{"formula": "alpha-quartz SiO2", "case": "Nb dopant on a Si site, net spin 2 μB at charge -1 and 1 μB at charge -2", "xc": "HISS", "remark": "one vibration describes it poorly; such values missed their lab check", "Huang–Rhys S of the final charge state -1 after a vertical transition at the geometry of charge state -2": 81, "effective phonon frequency ħΩ for charge state -1 in the -1/-2 configuration coordinate diagram [meV]": 46, "effective phonon frequency ħΩ for charge state -2 in the -1/-2 configuration coordinate diagram [meV]": 43, "emission FWHM at 0 K for hole capture in charge state -2 [eV]": 0.56}
{"formula": "amorphous In-Hf-Zn oxide (In:Hf:Zn = 3:1:2)", "xc": "DFT (r2SCAN)", "remark": "a learned potential made the glass; not checked against measurements", "mean O coordination number": 3.74}
{"formula": "O vacancy decorated with two H atoms in amorphous InGaZnO4 quenched at 3 K/ps", "case": "Fermi level at the conduction band minimum, against ½O2 and ½H2", "xc": "DD-PBE0", "remark": "a learned potential made the glass; not checked against measurements", "σ(E_f) over sites, q = +2 [eV]": 0.46, "σ(E_f) over sites, q = 0 [eV]": 0.48}
{"formula": "a-HfO2 with a surface OH coverage of 6.7 per nm²", "case": "reaction OH* + imidazole → N2C3H3* + H2O, 1.19 nm² cell", "xc": "rev-vdW-DF2//r2SCAN+rVV10", "remark": "not checked against measurements; one patch of a glass that a learned potential made", "energy of the adsorbed products relative to the separated reactants [eV]": -0.68, "reaction energy from the separated reactants to the separated products, with the surface annealed [eV]": 0.71}
{"formula": "SnCl4 adsorbed on bare Mo(110)", "case": "coverage 0.89 per nm², reacted: split into Sn (on Mo) and 4 × Cl (on Mo), 4 Sn-Cl bonds opened", "xc": "vdW-DF2", "shortest interfacial Sn-Mo bond, adsorbate Sn to substrate Mo [Å]": 2.83}
{"formula": "bare (0001)-oriented ruthenium surface", "case": "N atom (bonded to N and C, and to 2 Ru of the surface) of intact adsorbed benzotriazole, coverage 0.99 per nm²", "xc": "r2SCAN on r2SCAN+rVV10 geometries", "ground-state q_Bader(N) [e]": -0.71, "net Bader charge of the core-ionized nitrogen atom, core-hole charge included [e]": -0.85, "gain in QTAIM electron population of the adsorbate due to the core hole (exaggerates the charge transfer)": 0.91}
{"formula": "single Pd atom on suspended 1H-MoS2 monolayer with a nearest opposite-face pair of S vacancies at 6% biaxial tension", "xc": "HSE06+rVV10 on r2SCAN+rVV10 geometries", "remark": "not checked against measurements; leaving the opening costs more; this method shows no barrier at that structure", "out-of-plane migration barrier through the layer from the landing site [eV]": -0.20}
{"formula": "the reaction CHCHCHC* → CHCHC* + CH* on Si-terminated Mo3Si(110)", "xc": "harmonic transition-state theory on rev-vdW-DF2", "remark": "this method missed its lab check on barriers", "log10(kf/s⁻¹) at 200 °C": -1.1, "log10(kf/s⁻¹) at 300 °C": 1.3, "log10(kf/s⁻¹) at 400 °C": 3.1, "log10(k_rev/s⁻¹) at 300 °C, per site at unit coverages": 1.6}
{"formula": "Si", "sg": "Fd-3m", "case": "C on Si's site at the extrinsic stacking fault on (111), charge 0, relative to its site in the bulk", "xc": "PBEsol on rescaled r2SCAN geometries (VASP)", "remark": "not checked against measurements", "relative energy of the site with local cubic stacking at a distance of 1.2 Å from the middle of the fault [eV]": 0.019, "E_seg (hexagonal stacking, 2.0 Å from the fault midplane) [eV]": 0.036, "relative energy of the site with local cubic stacking at a distance of 5.1 Å from the middle of the fault [eV]": 0.000}
{"formula": "amorphous Si3N4 surface with 4.3 NH2 nm⁻² and 4.3 NH nm⁻²", "case": "reaction Mo(CO)6 → Mo(CO)5* + CO at a full inhibitor layer of pivalic acid (bound by tBuCOOH + NH2* → C5H9O2* + NH3; 3.4 per nm²), less one molecule per cell,, 1.16 nm² cell, gas at 10 Pa", "xc": "transition-state theory on rev-vdW-DF2//r2SCAN+rVV10", "remark": "not checked against measurements; its edge-sharing tetrahedra may be unusually reactive; one patch of a glass that a learned potential made; the slab has a lower form; with estimated vibrations", "lg(k/s⁻¹) for the reaction starting from the adsorbed state, 250 °C": -5.7}
{"formula": "SiN:H (Si-rich, amorphous, H content 13 at.%, model Si52N56H16)", "case": "reaction Si-N + NH3 → Si-NH2 + H-N of one molecule with one Si-N bond, lowest found in a search over such bonds", "xc": "r2SCAN on r2SCAN+rVV10 geometries", "remark": "barely checked against measurements; the glass is a bond-switching model; probably about 0.2 eV too low, to judge by coupled cluster on molecules", "TS energy (relative to the isolated molecule and bare glass) [eV]": 0.27}